First-principles data

We ran PBEsol+DMFT at 600 K on Ba$_{2}$TcO$_{4}$ in I4/mmm (double counting: following, kelvin: 600) and found that its spectral weight on magnetic ions normalised to the total at the poorer edge of the DMFT energy gap, assigned 0 if there is no gap or a broad band sets it is 67 %.